Calculated properties

DD-PBE0 on HSE06 geometries run on diamond cubic elemental silicon, substitutional S atom neighboring a substitutional Sb atom (S_Si–Sb_Si), charge 0, spin 1/2, about C3v symmetry, nucleus: Si with 4 Si at 2.36 to 2.37 Å, 5.87 Å from the atom with the most spin, mean of 6 alike (remark: the cell is far too small for this state; the isotropic part lacks core polarization) finished: ²⁹Si a_iso = -19.9 MHz, anisotropic HF interaction constant b for ²⁹Si (defined by A∥ = a + 2b) = -0.43 MHz
a mean-field microkinetic model on optB88-vdW//rev-vdW-DF2 (worse than guessing on published processes) run on WO2Cl2 + O2 + CH3OH thermal ALD of W on an W(110) substrate, reactants dosed in the order listed, doses: 10 Pa for 2 s then 100 Pa for 10 s then 100 Pa for 10 s, with 5 s purges (remark: this model missed its lab check; saturation is unsure, as dense layers rebuild the surface; no growth of W, with solid W17O47 favoured; that may be false, as this functional puts deposition too far uphill) finished: net areal density of W atoms added per cycle at 100 °C = 0.00 atoms/nm², net areal density of W atoms added per cycle at 200 °C = 0.00 atoms/nm², net areal density of W atoms added per cycle at 300 °C = 0.00 atoms/nm², net areal density of W atoms added per cycle at 400 °C = 0.00 atoms/nm²
PBEsol on HSE06 geometries run on monoclinic hafnium(IV) oxide, Sn dopant on a Hf site neighboring a W dopant on a Hf site (Sn_Hf–W_Hf), charge -2, spin 1, about C1 symmetry, nucleus: Sn with 4 O at 2.16 to 2.47 Å, part of the defect, 3.25 Å from the atom with the most spin (remark: the isotropic part lacks core polarization) finished: isotropic ¹¹⁹Sn hyperfine coupling constant A_iso = -44.2 MHz, anisotropic ¹¹⁹Sn hyperfine coupling constant b (A∥ = a + 2b) = -4.74 MHz
LAK on r²SCAN geometries run on amorphous ternary oxide containing indium and zinc in a mole ratio of 2 to 1, Zn atom (bonded to 4 O; 3.84 Å from the defect) at interstitial H (charge +1; as a hydroxyl; nearest metals Zn at 2.4 Å, In at 2.5 Å, Zn at 2.5 Å, In at 2.9 Å and Zn at 3.1 Å) (remark: such values missed their lab check; a learned potential made the glass) finished: C_Q (e²qQ/h) of ⁶⁷Zn = 35.8 MHz
HSE06 ΔSCF on r²SCAN geometries run on 4H-SiC in P63mc, vanadium (V, which isn't a vacancy) on Si's site next to interstitial C, 4H polytype, charge -1, on the Si site with 4 C at 1.88 to 1.89 Å and the C site with 4 Si at 1.89 Å, atom: V with 5 C at 1.63 to 2.47 Å, part of the defect (remark: such values missed their lab check, which had only other elements) finished: core-level V 2p binding-energy shift relative to vanadium (V, not a vacancy) on Si's site at charge +1 = -3.86 eV
rev-vdW-DF2//r²SCAN+rVV10 run on α-cristobalite SiO2(101) surface with a single-silanol density of 4.9 nm⁻², reaction O-Co(C5H5)* + H2 → O-CoH* + CpH (co-reactant's ligand exchange; following O-H* + CoCp2 → O-Co(C5H5)* + CpH; the grafted Co is bonded to one O and one OH of the surface), surface cell area 1.63 nm² (remark: not checked against measurements; its electronic state is in doubt; the reference surface isn't in its lowest form) finished: E_ads before reaction (negative = bound) = -0.43 eV, energy change on going from the separated reactants to the separated products = 1.80 eV, E(adsorbed products) − E(separated reactants), before desorption = 0.16 eV
r²SCAN+rVV10 run on unsupported 8-cation-layer (101) slab cleaved from ferroelectric o-ZrO2 (Pca21), polar axis along c, 1 H2O adsorbed on each surface per 37 Å² cell (remark: not checked against measurements; includes the effect of the field from its faces' net charge; it may have no barrier to the lower form; only metastable) finished: relative energy (vs. this slab's lowest-energy structure found) = 56 meV per cation
DD-PBE0 on HSE06 geometries run on hexagonal La2O3 in P-3m1, Fe on La's site, charge +3, spin 2, about C1 symmetry, nucleus: Fe with 4 O at 1.70 to 1.73 Å, part of the defect and with the most spin (remark: transition-metal guests' couplings missed their lab check; this charge is never the stable one; a lower, rearranged state exists; the orbital term is left out, and may be large) finished: isotropic ⁵⁷Fe hyperfine coupling constant A_iso = -9.88 MHz, anisotropic ⁵⁷Fe hyperfine coupling constant b (A∥ = a + 2b) = -1.35 MHz
r²SCAN run on Ag at the Σ7 symmetric tilt GB with (321) boundary plane and [-111] rotation axis in fcc Ir, solute on the roomiest Ir site, 0.83 nm² of boundary per solute atom (remark: this method missed its lab check) finished: dopant or impurity segregation energy, bulk Ir substitutional site as zero (negative if trapped) = -0.29 eV
r²SCAN run on anatase titanium(IV) oxide in I41/amd, Ni dopant on a Ti site (Ni_Ti), μ_tot(q = +1) = 1 μB, μ_tot(q = 0) = 0 μB (remark: the same atoms are lower as another defect; the host itself traps this carrier about as well; this method missed its lab check) finished: (1+/0) CTL above the VBM = 0.14 eV, (1+/0) CTL below the CBM = 2.39 eV
LAK on r²SCAN geometries run on amorphous In-Ga-Zn oxide (In:Ga:Zn = 1:4:1), O atom (neighbours Ga at 1.85 Å (which has 4 O), In at 2.06 Å (4 O), Zn at 2.06 Å (4 O); 3.37 Å from the defect) at an O vacancy (charge +2; the missing O was bonded to 1 In, 1 Ga and 1 Zn; nearest metals Ga at 2.0 Å, Zn at 2.3 Å, In at 2.8 Å, Ga at 3.1 Å and Zn at 3.1 Å) (remark: such values missed their lab check; a learned potential made the glass; includes a lasting rearrangement of the glass) finished: ¹⁷O quadrupole coupling constant (C_Q) = 5.44 MHz, quadrupole asymmetry parameter η = 0.31
r²SCAN run on alpha-Al2O3 in R-3c, Bi on Al's site, net spin 1 μB at charge -1 and 0 μB at charge -2 (remark: such energies were too low in their lab check) finished: E_abs for electron photoemission to the conduction band from q = -2 (vertical) = 2.13 eV, vertical PL energy, valence band hole captured by the defect at q = -2 = 5.02 eV
r²SCAN+rVV10//rev-vdW-DF2 run on the reaction Co(iPr-amd)2* → Co(iPr-amd)* + iPr-amd* on Si-terminated CoSi2(111) precovered with 5.4 Cl per nm², 1.49 nm² cell, iPr-amd: N,N'-diisopropylacetamidinate (remark: the same calculation in rev-vdW-DF2 missed its lab check on clean surfaces' barriers; includes a transfer of charge that depends on the cell, and is probably overstated; a lower path may have been missed; may be bound too weakly, as this method favours another spin) finished: transition-state energy relative to the adsorbed reactant = 2.44 eV
PBEsol run on molybdenum (Mo) in Im-3m, randomly placed Mn atoms on Mo sites, c = 12.0/100 per lattice site, FM starting guess (remark: from only two cells) finished: root mean square deviation (RMSD) of atomic positions from the lattice sites = 0.04 Å, largest principal strain against the perfect crystal at equal volume, in any cell, uncertain by up to 2 points = 0.1 %
r²SCAN + T-matrix and Boltzmann transport run on α-Ga2O3 in R-3c, W on Ga's site, charge +3, no free-carrier scattering, 1e20 defects/cm³ (remark: this method missed its lab check on dopants that give free carriers; the defect's scattering is probably a little low) finished: lattice thermal conductivity perpendicular to the c axis at 300 K = 11.9 W/m·K, κ_L ∥ c at 300 K = 13.0 W/m·K
BEEF-vdW on rescaled rev-vdW-DF2 geometries run on Ga in place of one Al atom 2.9 Å below the Al-terminated NiAl(100) surface (remark: the same calculation in rev-vdW-DF2 missed its lab check on pure metals) finished: solute segregation energy (zero at the corresponding site 5.7 Å deep, negative where this site is more stable) = -0.01 eV
rev-vdW-DF2 run on Pt(111) (clean surface), ordered monolayer of the alkyne C14H26 (R-C≡CH → RCC* + ½ H2, R = dodecyl), coverage 5 molecules nm⁻², 1 per surface cell (remark: this kind of calculation missed its lab check; such changes were mostly too negative) finished: work function difference (coated minus uncoated) = -2.30 eV
DD-PBE0 on HSE06 geometries run on zinc-blende gallium monoarsenide, Ga antisite on the As site neighboring a Ga antisite on the As site (Ga_As–Ga_As), charge 0, spin 1, about Cs symmetry, nucleus: Ga with 4 Ga at 2.40 to 2.57 Å, part of the defect and with the most spin, mean of 2 alike (remark: the ground state is unsure) finished: Voronoi spin population of the atom = 0.223 electrons
optB88-vdW//rev-vdW-DF2 run on AlH3 adsorbed on Al-terminated Ni2Al3(10-11) (remark: the same calculation in rev-vdW-DF2 missed its lab check) finished: adsorption energy E_ads (negative = bound) = -2.32 eV, energy of formation from Al(s) and H2(g) = -1.11 eV
r²SCAN+rVV10 run on In-substituted wurtzite ZnO (cation-site fraction 8.33%) with compensating cation vacancies (cation-site fraction 4.17%), σ = 0, single SQS configuration, Zn42In4O48 finished: volume per cation = 23.85 Å^3, c/a ratio = 1.579, u_avg (wurtzite internal parameter) = 0.3928
r²SCAN+rVV10//rev-vdW-DF2 run on adsorbed cyclo[CH(SiCl)CHCHCHCH] on the Si-terminated Mo5Si3(110) surface (remark: the same calculation in rev-vdW-DF2 missed its lab check) finished: formation energy relative to HCl(g), SiH4(g), CH4(g) and H2(g) = 4.01 eV
HSE06 on r²SCAN geometries run on amorphous In-Ga-Zn-O (In:Ga:Zn = 1:2:1), O atom (bonded to 1 In, 1 Ga and 2 Zn; 3.25 Å from the defect) at an O vacancy holding one H (charge -1; as H on metal; the missing O was bonded to 1 In, 1 Ga and 1 Zn; nearest metals Zn at 1.7 Å, Ga at 1.9 Å, In at 2.6 Å, Ga at 3.0 Å and Ga at 3.4 Å) (remark: such values missed their lab check; a learned potential made the glass; it may ionize in a larger cell; metals trap two of the electrons, and in HSE06 such forms are almost never as stable as charge +1) finished: ¹⁷O quadrupole coupling constant (C_Q) = 3.23 MHz
HSE06 run on O-vacancy defect near the interface between HfO2 and GaN(0001), GaN(0001)/a-HfO2, Ga face, interface 1, 3.0 Å into a-HfO2, site coordinated by 3 Hf (remark: one site in one model; the defect moves or rebonds away from this site; this method missed its lab check) finished: a_iso (177Hf, atom with the most spin, q = +1) = 17.1 MHz
PBEsol run on zinc-blende ZnS(110) slab bearing two intact H2S, one SH and one H for every three surface Zn atoms, band of the S-H stretch of hydrogen-bonded SH2 bonded to Zn (the lower in wavenumber of 2 such; one mode per cell), 1.2 nm² supercell (remark: not checked against measurements) finished: infrared band strength per cell for out-of-plane polarisation = 0.6 km/mol
PBEsol on HSE06 geometries run on SiO2/4H-SiC(11-20) stack, Si vacancy (charge +2; 0.7 Å into the 4H-SiC from the interface; nearest its centre are C at 0.5 Å, O at 1.4 Å and C at 1.6 Å) in a stack (remark: atoms' shifts narrowly missed their lab check; one small model of the interface; includes a wider rearrangement of the stack; atoms move off their sites) finished: defect-induced initial-state ΔE_B(C 1s) for one atom at a distance of 3.1 Å from the defect center = 0.89 eV, defect-induced initial-state ΔE_B(Si 2p) for one atom at a distance of 3.2 Å from the defect center = 1.87 eV, defect-induced initial-state ΔE_B(Si 2p) for one atom at a distance of 3.3 Å from the defect center = 0.96 eV, defect-induced initial-state ΔE_B(C 1s) for one atom at a distance of 3.6 Å from the defect center = 1.23 eV
optB88-vdW//rev-vdW-DF2 run on reaction Ti(N(CH3)2)3Cp(g) + 1/2 Si2H6(g) → TiSi(s) + 3 CH3NCH2(g) + 5/2 C2H4(g) + 1/2 H2(g) (remark: this method missed its lab check, putting depositions too far uphill) finished: electronic energy change of the reaction, ΔE = 4.23 eV, ΔG_rxn (200 °C, each gas at 1 bar) = 0.64 eV, ΔG_rxn (300 °C, each gas at 1 bar) = -0.05 eV, ΔG_rxn (400 °C, each gas at 1 bar) = -0.74 eV
r²SCAN on HSE06 geometries run on ordered Hf0.5Zr0.5O2 in Pc, Sr dopant on a Hf site neighboring a H interstitial defect (Sr_Hf–H_i), polar orthorhombic phase, Hf and Zr in alternate (001) planes, charge 0, spin 1/2, about C1 symmetry, nucleus: Zr with 7 O at 2.02 to 2.29 Å, 4.02 Å from the atom with the most spin (remark: this charge is never the stable one; the isotropic part is numerically unsure by about 3 MHz; the isotropic part lacks core polarization; in a test radical the isotropic part was over 25% off the all-electron value) finished: isotropic component of the ⁹¹Zr hyperfine tensor = -14.7 MHz
r²SCAN run on MgZnO2 (Pmc2₁) containing 6.6×10²⁰ cm⁻³ In dopants on Mg sites (In occupancy of 3.12% of the Mg sites), ordered alloy, periodic dopants in charge state q = 0, undoped lattice parameters from r2SCAN (remark: not checked against measurements) finished: mean lattice strain Δa/a on cell relaxation = 0.248 %, strain along the a axis on full cell relaxation = 0.240 %, strain along the b lattice vector with the cell unconstrained = 0.212 %, c-axis lattice strain upon cell relaxation = 0.292 %, relative change in lattice parameter per unit dopant concentration = 3.75 Å^3, computed strain-only band gap change ΔE_g on doping = -0.024 eV
r²SCAN+rVV10 on rescaled r²SCAN geometries run on ruthenium monoaluminide (RuAl) in Pm-3m, Br interstitial defect (Br_i), 1 bar Br2 atmosphere, in the absence of compound formation (remark: not checked against measurements; the small cell strains the interstitial, raising its energy) finished: log10 of the equilibrium concentration of dissolved Br in atoms per host atom at 100 °C = -97.9, log10 of the equilibrium concentration of dissolved Br in atoms per host atom at 400 °C = -56.5, log10 of the equilibrium concentration of dissolved Br in atoms per host atom at 800 °C = -37.3
optB88-vdW//rev-vdW-DF2 run on AlCl3 adsorbed on Al/Cu-terminated θ-CuAl2(101) (remark: the same calculation in rev-vdW-DF2 missed its lab check on binding energies) finished: Gibbs free energy change on adsorption (harmonic) at 200 °C and 10 Pa = -0.40 eV, Gibbs free energy change on adsorption (harmonic) at 300 °C and 10 Pa = -0.16 eV, Gibbs free energy change on adsorption (harmonic) at 400 °C and 10 Pa = 0.07 eV
LAK on r²SCAN geometries run on amorphous ternary oxide containing gallium and zinc in a mole ratio of 2 to 1, O atom (neighbours Ga at 1.97 Å (which has 4 O), Zn at 1.97 Å (4 O), Zn at 2.10 Å (4 O), Zn at 2.11 Å (4 O); 3.89 Å from the defect) at an O vacancy (charge 0; the missing O was bonded to 3 Ga; nearest metals Ga at 1.6 Å, Ga at 1.7 Å, Zn at 3.4 Å, Zn at 3.4 Å and Ga at 3.5 Å) (remark: such values missed their lab check; a learned potential made the glass; includes a lasting rearrangement of the glass; the sign means little, as η is near 1) finished: ¹⁷O quadrupole coupling constant (C_Q) = 3.36 MHz, quadrupole asymmetry parameter η = 0.93
HSE06 run on interstitial H near the interface of GeO2 on Ge(001), 7.7 Å into the Ge from interface 2, bonded to 2 Ge at charge +1, bonded to 1 Ge at charge -1 (remark: one site in one model; its depth differs with its charge) finished: net magnetic moment (spin only) in charge state -1 = 0.00 μ_B, distance from the H atom to its nearest bonded neighbor, Ge, in the -1 charge state = 1.667 Å, q_IAO(H), charge state -1 = -0.18 e